At the DFT-r2SCAN level, MgPd14Zn in P4/mmm shows an average interband dielectric loss factor ε″ over the 800–2500 nm band of 54. At the DFT-r2SCAN level, LaRh6Ge3Si in P-6m2 shows an average interband dielectric loss factor ε″ over the 800–2500 nm band of 32. According to r2SCAN+rVV10, NbBi2 intermetallic in I4/mcm has an average interband dielectric loss factor ε″ over the 800–2500 nm band of 40. According to DFT-r2SCAN, Zr2CrNi9 intermetallic in P4/mmm has an average interband dielectric loss factor ε″ over the 800–2500 nm band of 32. According to DFT-r2SCAN, Sc6BiP2S3 in C2/m has an average interband dielectric loss factor ε″ over the 800–2500 nm band of 15. According to DFT-r2SCAN, Hf5TaRu6 intermetallic in Immm has an average interband dielectric loss factor ε″ over the 800–2500 nm band of 28. At the r2SCAN+rVV10 level, strontium scandium hafnium arsenide (Sr3Sc2HfAs6) in C2/m shows an average interband dielectric loss factor ε″ over the 800–2500 nm band of 13. At the DFT-r2SCAN level, ScPtGa4 intermetallic in Cmcm shows an average interband dielectric loss factor ε″ over the 800–2500 nm band of 41.